First-principles data

Q: What does DFT (r2SCAN) give for TiCaCl6 in R-3?
A: The lowest optical phonon at the zone centre (negative if imaginary) is 87.52 cm⁻¹, the onset of strong absorption (10 per μm) is 2.545 eV, the reflectance at 589 nm is 17.19 %, the refractive index at 589 nm is 2.417, the extinction coefficient at 589 nm is 0.000 and the refractive index at 193 nm is 1.997.

Q: What does hybrid DFT (HSE06) give for cesium hexafluoroiodate(V) in R-3m (remark: doubtful)?
A: The hole mass (harmonic mean over directions) is 4.796 m_e.

Task: estimate the hybrid DFT (HSE06) result for MnNa2RbO4 in I-4 (on the lattice of RbNa2ReO4).
Answer: net magnetic moment 0.25 μB/atom

Task: estimate the DFT (r2SCAN) result for CuAu-type PtNi.
Answer: volume 13.1 Å³/atom

Task: estimate the DFT-PBEsol result for TaGaPb4O8 in Cmmm.
Answer: calculated band gap 1.67 eV

Q: What does DFT (r2SCAN) give for Ir8Te5S7 in P1?
A: The longest distance from Te to its first shell of neighbours is 2.652 Å.

Task: estimate the hybrid DFT (HSE06) result for Ga4AlN2As3 in Imm2.
Answer: calculated band gap 1.06 eV

Task: estimate the PET-MAD-S 1.6 (machine-learned potential) result for GaV3C in Cmcm (at 3 GPa).
Answer: volume 11.8 Å³/atom

Task: estimate the DFT-PBEsol result for ZnCaO2 in Pmmn (+2.4% biaxial strain in the (001) plane).
Answer: calculated smallest direct gap 2.670 eV

Q: What does PET-OMat-S (machine-learned potential) give for IrRe3 in Pm-3m?
A: The volume is 14.9 Å³/atom.

Q: What does OFR2 give for Ru2TiTa in Pmma?
A: The density of states within about 0.2 eV of the Fermi level is 0.616 states/eV per atom.

Q: What does hybrid DFT (HSE06) give for AlKTe2 in I4/mcm?
A: The calculated smallest direct gap is 2.595 eV, the shear modulus (Hill average) is 11.99 GPa, the Young's modulus (Hill average) is 29.68 GPa, the energy relative to the C2/c structure is -1.70 meV/atom, the Poisson's ratio (Hill average) is 0.237 and the longitudinal speed of sound in a polycrystal is 2.929 km/s.

Task: estimate the DFT (r2SCAN) result for CuCNS in P6_3mc (-4.5% uniaxial strain along [11-20]).
Answer: hole mass (harmonic mean over directions) 0.860 m_e, energy relative to the unstrained cell 4.360 meV/atom and uniaxial stress, positive in tension -1.751 GPa

Task: estimate the DFT (LDA) result for CrAl3 in I4/mmm (+2% uniaxial strain along [001], other dimensions held) (remark: not the ground state).
Answer: net magnetic moment 0.45 μB/atom

Task: estimate the DFT (r2SCAN) result for SbInF6 in R-3 (-0.75% biaxial strain in the (0001) plane).
Answer: volume 15.8 Å³/atom

Q: What does DFT-PBEsol give for Zr5Ge3 in P63/mcm (at 3 GPa)?
A: The density of states within about 0.4 eV of the Fermi level is 0.521 states/eV per atom.

Task: estimate the DFT (LDA) result for Ru5W2 in R-3m.
Answer: density of states within about 0.2 eV of the Fermi level 1.128 states/eV per atom

Task: estimate the TM result for Pd7Fe in Fm-3m.
Answer: density of states within about 0.2 eV of the Fermi level 1.198 states/eV per atom, spin polarisation near the Fermi level -41.32 % and largest spin moment on one atom 3.358 μB

Q: What does hybrid DFT (HSE06) give for AlNF in C2/m?
A: The mean electron effective mass is 0.63 m_e.

Q: What does hybrid DFT (HSE06) give for Zn4HgMg3Te8 in P3m1?
A: The lattice constant a is 4.454 Å, the lattice constant c is 29.36 Å, the density is 5.121 g/cm³ and the mean distance to the nearest neighbour is 2.706 Å.

Task: estimate the rVV10 result for tin tetrafluoride in C2/c (at 4 GPa) (remark: without LO-TO splitting).
Answer: highest zone-center phonon frequency 513 cm-1

Q: What does DFT-PBEsol give for Sn6CuSb2 in P-62m (on the lattice of CuIn6Sb2) (remark: doubtful)?
A: The density of states within about 0.2 eV of the Fermi level is 0.443 states/eV per atom.

Q: What does DFT-PBEsol give for Ir7Sn in Fm-3m (remark: without LO-TO splitting)?
A: The highest zone-center phonon frequency is 224 cm-1.

Q: What does DFT-PBEsol give for OsCoBa2O6 in I4/mmm (remark: not the ground state)?
A: The density of states within about 0.4 eV of the Fermi level is 0.669 states/eV per atom, the spin polarisation near the Fermi level is 7.88 % and the largest spin moment on one atom is 2.545 μB.